Simulation summary

Within GGA-PBE, monoclinic AlBIn$_2$Sb$_4$ (Pm) is found to have a theoretical VBM–CBM gap of 0.0 eV.

Within r2SCAN+D3(BJ)-ATM, the Mo$_\text{Nb}$ defect in AlB2-type B$_2$Nb (1 in every 8 substituted) is found to have a ΔE$_{sub}$ of 1.4 eV.